We ran PBEsol on r2SCAN+rVV10 geometries on rutile-phase TiO2 containing 2 Al in place of Ti and 1 vacant O site per 16 formula units (single SQS, zero stress, space group Cm, ideal rutile axes with a ≤ b) (remark: not checked against measurements) and found that its mean Born effective charge of Ti along a is 5.66 e, its mean Born effective charge of Ti along b is 5.66 e, its mean Born effective charge of Ti along c is 6.89 e, its mean Born effective charge of Al along a is 3.59 e, its mean Born effective charge of Al along b is 3.59 e and its mean Born effective charge of Al along c is 3.87 e.
When anatase TiO2 with 1 Al for Ti and 1 Cl for O in 8 formula units (lowest arrangement found, stress-free, space group P1, the ideal anatase cell's axes a ≤ b) is calculated with PBEsol on r2SCAN+rVV10 geometries (remark: not checked against measurements), the mean Born effective charge of Ti along a is 6.25 e, the mean Born effective charge of Ti along b is 5.53 e, the mean Born effective charge of Ti along c is 5.45 e, the mean Born effective charge of Al along a is 3.59 e, the mean Born effective charge of Al along b is 3.75 e and the mean Born effective charge of Al along c is 3.50 e.
We ran PBEsol on r2SCAN+rVV10 geometries on rutile TiO2 (P42/mnm phase, (001) film at 50% of the coherency strain on RhO2, ideal rutile frame with a ≤ b) (remark: not checked against measurements) and found that its mean Born effective charge of Ti along a is 6.43 e, its mean Born effective charge of Ti along b is 6.43 e, its mean Born effective charge of Ti along c is 7.57 e, its mean Born effective charge of O along a is -3.21 e, its mean Born effective charge of O along b is -3.21 e and its mean Born effective charge of O along c is -3.79 e.
When the 8-formula-unit SrTiO3 perovskite supercell with 4 Ca substituted for Sr (one quasi-random cell, (001) film clamped to the lattice of SrMoO3, space group Pm, pseudocubic axes a ≤ b) is calculated with PBEsol on r2SCAN+rVV10 geometries (remark: not checked against measurements; for one orientation of the dopants), the mean Born effective charge of Ti along a is 5.40 e, the mean Born effective charge of Ti along b is 5.87 e, the mean Born effective charge of Ti along c is 6.66 e, the mean Born effective charge of O along a is -2.66 e, the mean Born effective charge of O along b is -2.82 e and the mean Born effective charge of O along c is -3.05 e.